Calculated properties

[r2SCAN+D3(BJ)] C18H14N2O2Te2 [P21/c]: electron band mass = 3.89 m_0
[PBEsol+DMFT] full-Heusler ZrCo2Ga [Fm-3m]: largest long-lived d-shell local moment in the paramagnetic state = 0.402 Bohr magnetons, maximum instantaneous local moment of a d shell = 1.441 Bohr magnetons, quasiparticle mass enhancement = 1.770